First-principles data

## clean TiN(100) surface, reaction MoCl5 → MoCl4* + Cl* at a full inhibitor layer of 1-hexyne (bound by BuCCH → C6H9* + ½ H2; 5.6 per nm²), at a gas pressure of 10 Pa, in a 1.78 nm² simulation cell
transition-state theory on rev-vdW-DF2//r2SCAN+rVV10 results
remark: not checked against measurements; from a constrained structure, not a true saddle; the inhibitors move aside, over an unknown barrier; the rate leaves out the wait in a deeper state, so may be far too fast; the top may be a constrained point on the way into the layer; with estimated vibrations
log10 of the reverse rate constant in s⁻¹ (400 °C): -6.9
log10 of the reaction probability per collision (400 °C): -7.9